Calculated properties

compound  method  average binding energy per monomer (BE/n) [kJ/mol]
(HF)2(HBr)2  counterpoise-corrected MP2/CBS with CCSD(T) correction for pairs and strains  14.8